Computed values

Within rev-vdW-DF2//r2SCAN+rVV10, CF3 adsorbed on the α-cristobalite SiO2 (101) surface with 2.4 OSiMe3 nm⁻² and 2.4 OH nm⁻² (coverage 0.61 per nm², reacted: split into C2H3F2 (with CH3 from the surface, unbound) and F (on Si), 1 C-F bond opened) (remark: not checked against measurements; one of several forms of this termination; other products may be lower) is found to have an adsorption energy with surface reaction, referenced to the gas-phase molecule (exothermic negative) of -2.17 eV.

Within RPBE + harmonic transition-state theory on rescaled rev-vdW-DF2 geometries and vibrations, outward diffusion of H at the Si-terminated IrSi(011) surface (axes b < a < c, the most weakly bound atom of an adsorbed layer of 10.2 H atoms/nm² (8 per cell), with the others left on the surface, from its most stable site up to 2.15 Å deep to that on the surface, no tunneling) (remark: not checked against measurements) is found to have a log₁₀ k (T = 200 °C, k in s⁻¹) of 11.4, a log₁₀ k (T = 300 °C, k in s⁻¹) of 11.7 and a log₁₀ k (T = 400 °C, k in s⁻¹) of 11.9.

Within r2SCAN, an O atom (bonded to 2 In and 1 Ga; 3.66 Å from the defect) at interstitial H (charge -1; as a hydroxyl; nearest metals Ga at 2.4 Å, Zn at 2.5 Å, In at 3.1 Å, Ga at 3.4 Å and Zn at 3.7 Å) in amorphous mixed oxide of indium, gallium and zinc in the atomic proportions 1:3:2 (remark: such values missed their lab check; a learned potential made the glass; it may ionize in a larger cell; metals trap two of the electrons, and in HSE06 such forms are almost never as stable as charge +1) is found to have a ¹⁷O quadrupolar coupling constant C_Q of 4.21 MHz and an asymmetry ηQ of the quadrupole coupling tensor of 0.61.

the gas-phase dissociative electron attachment e⁻ + InCpMe2 → InMe2 + Cp⁻ was studied in PBE0-D3(BJ)//ωB97X-D3(BJ) (remark: not checked against measurements), where its 0 K thermochemical limit for the reaction equals 0.79 eV.